Computed values

B3LYP-D4/C-PCM with no outer waters gives aqueous [Ti(C6H4NO2)(OH)3(H2O)] (distorted octahedral, singlet, ligand bound by 1 carboxyl O and 1 ring N; ligand, in any protonation state: picolinate) a Ti–O(carboxyl) distance of 2.047 Å, a d(Ti–N_ring) of 2.259 Å, a length of the shortest Ti–OH bond of 1.830 Å, a maximum Ti–OH bond distance of 1.852 Å and a Ti–O(water) bond distance of 2.283 Å.

B3LYP-D4/C-PCM with no outer waters gives the water-solvated [Ti(C$_{4}$H$_{6}$NO$_{4}$)(OH)$_{3}$(H$_{2}$O)] complex (distorted octahedral, singlet, ligand bound by 1 amine N and 1 carboxyl O, protonated at carboxyl O; ligand, in any protonation state: L-aspartate) a Ti–O(carboxyl) distance of 2.019 Å, a length of the bond between Ti and the amine N of the ligand of 2.255 Å, a length of the shortest Ti–OH bond of 1.837 Å, a maximum Ti–OH bond distance of 1.851 Å and a Ti–O(water) bond distance of 2.284 Å.

B3LYP-D4/C-PCM with no outer waters predicts that the aqueous [Ti(C$_{2}$H$_{5}$NO$_{2}$)(OH)$_{3}$(H$_{2}$O)$_{2}$]⁺ ion (distorted octahedral, singlet, ligand bound by 1 carboxyl O, protonated at amine N; ligand, in any protonation state: glycinate) has a Ti–O(carboxyl) distance of 2.006 Å, a length of the shortest Ti–OH bond of 1.816 Å, a maximum Ti–OH bond distance of 1.873 Å, a shortest Ti–O(aqua) bond length of 2.211 Å and a length of the longest titanium–water bond of 2.297 Å.

B3LYP-D4/C-PCM with no outer waters gives [TiO(C$_{2}$H$_{3}$O$_{2}$)(OH)$_{2}$(H$_{2}$O)$_{2}$]- in aqueous media (distorted octahedral, singlet, ligand bound by 1 carboxyl O; ligand, in any protonation state: acetate) a Ti–O(carboxyl) distance of 2.114 Å, a length of the terminal Ti–oxo bond of 1.667 Å, a length of the shortest Ti–OH bond of 1.912 Å, a maximum Ti–OH bond distance of 1.919 Å, a shortest Ti–O(aqua) bond length of 2.245 Å and a length of the longest titanium–water bond of 2.561 Å.